DFT results

With DFT (r2SCAN), we obtain for MgCoPI (Pmm2) a net magnetization of 0.61 μB/atom.
With PBE0, we obtain for C₃H₅N₉ (P1̄) a calculated Eg (direct) of 5.549 eV.
With N12, we obtain for Cu₂TlAlSe₄ (I4̄2m) a volume of 23.3 Å³ per atom.
With PBEsol+DMFT, we obtain for Sr₂PtNiO₆ (R3̄) ((112̄0)-plane biaxial strain: -1.5%) a calculated electronic band gap of 0.00 eV.
Calculations on Rb₂NaFeH₆ (P3̄m1) with BEEF-vdW yield a net magnetization of 0.10 μB/atom.
With DFT (PBEsol), we obtain for alpha-BaCu₂Se₂ a hole effective mass (harmonic mean over directions) of 0.295 m0 and a median energy of optical excitations of 3.639 eV.
Calculations on CTe2 (R-3m) with GLLB-SC yield an electron effective mass m* of 0.96 m0.
Calculations on MoCo₅Pt₆ (Immm) (P = 6 GPa) with MS-B86bl yield a net magnetization of 0.82 μB/atom.